Simulation summary

r2SCAN+U, scaled to measurement gives Ca3Ta2O8 (I41/a) a r²SCAN+U emission energy E$_{em}$ of Mn²⁺ of 2.39 eV.
r2SCAN+rVV10 gives Ni2SnSe3 (P-3m1) a G-modulus of 35 GPa and a modulus of elasticity of 90 GPa.